DFT results

Formula, Space group, System, Functional, Remark, Result
hydroxylated (101) face of α-cristobalite SiO₂ with 4.9 OH nm⁻² present as single silanols, -, "band of the O-H stretch of weakly hydrogen-bonded OH bonded to Si (the lower in wavenumber of 2 such; 3 modes per cell) at the reacting site before the step O-SiMe3* + BCl3 → O-BCl2* + SiMe3Cl (earlier: SiMe3(NMe2) binds at O-H and loses NMe2 as HNMe2), cell area 1.6 nm²", DFT (PBEsol), not checked against measurements, "integrated IR absorption intensity per cell, polarised along the surface normal 39 km/mol"
interstitial H near the interface of SiO2 on relaxed Si0.5Ge0.5(001), -, "1.0 Å into the amorphous SiO2 from interface 2, bonded to 1 Ge + 1 Si at charge +1, bonded to 1 Si at charge -1, Fermi level at the VBM of Si0.5Ge0.5, against H2 molecules", hybrid DFT (HSE06), one site in one model; not checked against measurements, formation energy for a defect charge of +1 0.87 eV; formation energy for a defect charge of 0 1.45 eV; formation energy for a defect charge of -1 2.02 eV
germanium at the Σ17 (410)[001] symmetric tilt boundary in face-centered cubic copper, -, "segregation site: most open Cu, boundary area per solute atom = 0.79 nm²", DFT (r2SCAN), this method missed its lab check, impurity segregation energy with respect to the substitutional position in bulk Cu (negative = attractive) -0.15 eV
polar orthorhombic (Pca21) Hf0.5Zr0.5O2 with La on 3.12% of the cation sites and F on 1.56% of the anion sites, -, "stress-free, one quasi-random Zr16Hf15LaO63F cell, uniform polarization reversal with the polar and spacer layers swapping roles", HSE06 on r2SCAN+rVV10 geometries, another path to the same state is lower, calculated band gap E_g (at the transition state) 6.16 eV
TiN(111)/orthorhombic Hf₀.₅Zr₀.₅O₂/TiN(111) stack, -, "O on N's site (3.5 Å into the electrode from the electrode's outer plane that the polarization points towards; nearest its centre are O at 0.0 Å, Ti at 2.2 Å and Ti at 2.2 Å) in a stack", PBEsol on r2SCAN geometries, atoms' shifts narrowly missed their lab check; one small model of the interface; the stack's own moments are left out, "defect-induced Ti 2p XPS binding energy shift in the initial-state approximation, averaged over 6 atoms located 2.2 Å from the center of the defect -0.02 eV; defect-induced N 1s XPS binding energy shift in the initial-state approximation, averaged over 10 atoms located 3.0 Å from the center of the defect 0.02 eV"
single Pt adatom at a step along the close-packed direction of Pt(100), -, -, r2SCAN+rVV10, the program warned about an electronic state, shortest distance to an Pt atom at the bottom of the step 2.59 Å; Bader charge at the foot of the step -0.04 e; Hirshfeld local magnetic moment magnitude at the bottom of the step 0.00 Bohr magnetons
"Ru/o-ZrO₂/Ru stack in short circuit ((111)-oriented Pca2_1 film, (0001)-oriented metal)", -, "6 cation planes thick, hcp Ru strained to fit the film, abrupt single-domain model, polarization counted from cubic fluorite, with 1 O added for each outermost cation at its top interface, polarized toward the top interface", LDA on r2SCAN+rVV10 geometries, not checked against measurements, normal component of the electric field within the film (negative if directed against the polarisation) 2.9 MV/cm
interstitial O near the interface of amorphous HfO2 on amorphous InGa3Zn2O8, -, "0.4 Å into the amorphous InGa3Zn2O8 from interface 2, bonded to 1 Ga + 1 Hf + 1 O at charge 0, bonded to 1 Ga + 2 Hf + 1 Zn at charge -2", HISS, one site in one model; shallow levels aren't counted, equilibrium charge state for E_F = E_VBM of a-InGa₃Zn₂O₈ 0.00 e; most stable charge state when E_F lies at the CBM of a-InGa₃Zn₂O₈ -2 e
Co_n (n = 4) on bare rutile-phase TiO₂(110), -, "most stable configuration found, no reaction with the surface", r2SCAN+rVV10, this method missed its lab check; an atom lies within the surface; includes the cost of raising sunken adatoms to the surface; includes a change of depth between the clusters; depends on the slab's thickness, energy cost of splitting off one atom as an isolated adatom -0.10 eV
amorphous Ga₂O₃, -, "Ga atom (bonded to 5 O at 1.86 to 1.97 Å), pristine structure from quench run 8", LAK on r2SCAN geometries, such values missed their lab check; a learned potential made the glass, NQCC C_Q for Ga-71 -18.3 MHz
gaseous Pd(OH)(dmap), -, name: (1-dimethylamino-2-propoxo)(hydroxo)palladium, ωB97X-D3(BJ), -, distance between the central Pd atom and a coordinating O atom 1.955 Å; Pd-N internuclear distance 2.023 Å; minimum N-Pd-O angle 86 degrees; largest angle subtended at Pd by N and O 98 degrees; O–Pd–O angle 175 degrees
reaction Ni(CH3CH(CH2)CH3)Cl* → Ni(CH3C(CH2)CH3)Cl* + H* on Al-terminated Ni2Al3(10-11), -, -, r2SCAN+rVV10//rev-vdW-DF2, this method puts whole depositions too far uphill, ΔE_rxn (species adsorbed separately) -0.15 eV
"Si(100)-(2×1), with one H on each dimer atom", -, "surface Si atom (bonded to 3 Si, and to Ni of the adsorbate; 1.3 Å below the adsorbate-free surface's top heavy atom; one of 2 alike) beside the adsorbed product of the step Si-H* + NiCp2 → Si-Ni(C5H5)* + CpH, coverage 0.85 per nm²", r2SCAN ΔSCF on r2SCAN+rVV10 geometries, "its lab check passed, but had no case like this; the product may have lower forms", "Si 2p3/2 binding energy (referenced to the vacuum level of the adsorbate-free surface, calibrated to one measured line) 103.87 eV; Si 2p3/2 relative binding energy (substrate line set to zero) 0.02 eV; Si 2p3/2 initial-state shift vs. the substrate line 0.05 eV; relaxation contribution to the Si 2p3/2 chemical shift with respect to the substrate peak -0.03 eV"
wurtzite AlN, P63mc, "Se on N's site, charge 0, spin 1/2, about Cs symmetry, nucleus: Al with 3 N at 1.88 to 1.89 Å, 1 Se at 2.36 Å and 2 Al at 2.62 to 2.64 Å, with the most spin", PBEsol on HSE06 geometries, "rough, as it's sensitive to the k-mesh", quadrupole coupling constant C_Q(²⁷Al) 5.54 MHz
"SH/H-terminated Ge(100)-(2×1) (one of each per dimer, all SH on the same side of the dimer row)", -, "gain peak (mostly the rock of CH3 bonded to N; the 3rd highest in wavenumber of 3 such) in the infrared difference spectrum (after less before, reacting groups only, field normal to the surface, 20 cm-1 line width) of the step S-H* + Hf(NMe2)4 → S-Hf(NMe2)3* + HNMe2, cell area 1.3 nm²", r2SCAN+rVV10, not checked against measurements; the product may have lower forms, IR intensity gained per cell (single-line equivalent at equal height) 3.3 km/mol
niobium diboride, No. 191, "Mg diffusion via vacancies, on the Nb sublattice, in a pair with one Nb vacancy", RPBE on r2SCAN geometries, not checked against measurements, "E_b(solute–vacancy), with E_b > 0 for attraction 0.03 eV"
the gas-phase oxidative addition Rh(EtCp)(CO) + SiH2Cl2 → RhH(SiHCl2)(EtCp)(CO), -, -, ωB97X-D3(BJ), -, "net charge on the Rh atom in reactant 1 by Hirshfeld partitioning 0.21 e; Si–H bond length (reacting bond, second reactant) 1.47 Å; Mayer's bond order for the reacting silicon-hydrogen bond in the second-listed reactant 0.94; silicon partial charge in reactant 2 (Hirshfeld scheme) 0.35 e"
"atomic N adsorbed on InP(100)-(2×2), ending in P dimers with one H each", -, "coverage 0.72 per nm², reacted: NH (with H from the surface, on In and P)", r2SCAN+rVV10, not checked against measurements; other products may be lower, energy change on reactive adsorption of the gas-phase molecule (negative if exothermic) -4.16 eV
a-GaZnO (Ga:Zn = 5:1), -, "O atom (bonded to 3 Ga at 1.84 to 2.02 Å), pristine structure from quench run 4", r2SCAN with semicore states, such values missed their lab check; a learned potential made the glass, ¹⁷O NMR quadrupolar coupling parameter C_Q -4.82 MHz
clean germanium (001) surface with a 2×1 reconstruction, -, "reaction SnH4(g) → SnH3* + H* (dissociative adsorption; SnH3 goes to the Sn atom and H to the Ge atom) at the two atoms of one dimer (bare Ge and bare Sn), 2.56 nm² surface cell", rev-vdW-DF2//r2SCAN+rVV10, r2SCAN+rVV10 missed its lab check on barriers; one fragment hasn't reached its own site, "forward reaction barrier from the adsorbed state 0.22 eV; apparent barrier referenced to separated reactants -0.22 eV; ΔE‡_overall, largest rise from any state to a subsequent one 0.22 eV"
gallium(III) nitride, -, "pair made of an Al dopant on a Ga site and a Be interstitial defect, charge +2, Cs symmetry, atom: the defect's Al, with 4 N and 1 Be as neighbours", DFT (r2SCAN), further local modes may be missing, "on-site force constant along the stiffest axis (all other atoms fixed) 28.7 eV/Å²; on-site IFC (intermediate axis, other atoms fixed) 24.0 eV/Å²; on-site force constant along the softest direction (all other atoms fixed) 13.6 eV/Å²"
perovskite BaTiO3 with 1 La for Ba and 1 Ga for Ti in 8 formula units, -, "one quasi-random cell, stress-free, space group R3m, pseudocubic axes a ≤ b ≤ c, single domain at 0 K and fixed strain", r2SCAN+rVV10 with PBEsol's Born charges and ε∞, "this method missed its lab check; the cell is polar, so this may be a frozen ferroelectric's response", smallest eigenvalue of the static dielectric tensor 47.6; intermediate principal component of the diagonalized static dielectric tensor 87.0; ε_static (largest eigenvalue) 87.0
monoclinic hafnia, -, "Mg interstitial defect, in the q = +2 charge state", DFT (r2SCAN), -, on-site IFC of Mg (softest axis) 6.1 eV/Å²; intermediate principal value of the onsite force-constant tensor Φ_ii of the magnesium atom 19.9 eV/Å²; on-site force constant of Mg along the stiffest direction 28.6 eV/Å²
wurtzite beryllia, No. 186, "Ar interstitial defect, under the most favourable growth conditions for the dopant, Δμ_Ar = 0 eV relative to the elemental phase", r2SCAN with HSE06 band edges, a lower state may be missing; an unsure finite-size correction; the guest may have taken a host atom's site; not checked against measurements, energy of formation for net charge +2 with the electron chemical potential at the VBM 6.16 eV